{"compound": "B27-TiB(001) slab", "system": "6.7-Å-thick slab", "method": "rev-vdW-DF2", "remark": "doubtful: it includes the strain energy of another functional's geometry", "E_surf [J m⁻²]": 3.44}
{"compound": "WMoSi4", "space_group": "P-1, no. 2", "method": "DFT (PBE)", "atomic volume [A^3/atom]": 13.6}
{"compound": "Mg9Zn2CdO12", "space_group": "C2/m, no. 12", "method": "MACE-MPA-0 (machine-learned potential)", "E_f [eV per atom]": -2.44}
{"compound": "TiVO4(100) slab", "space_group": "I-4m2, no. 119", "system": "5.7-Å-thick slab", "method": "DFT (PBE)", "nearest-neighbor distance averaged over all atoms [angstrom]": 1.844, "separation of the film's two opposite outermost atomic planes [angstrom]": 4.547, "separation of the closest pair of atoms [angstrom]": 1.744}